First-principles data

According to r2SCAN, W2O5 in C2/c has a V/N of 11.7 Å^3/atom. According to PET-OMat-S (machine-learned potential), Mn2Hg2SeTe3 in P3m1 has a ΔHf of -0.13 eV atom⁻¹.